We ran r²SCAN on a substitutional C impurity at the B site in B1 La2 Pd6 (space group R-3m) (1 in every 4 substituted) and found that its substitution energy E_sub is 2.22 eV.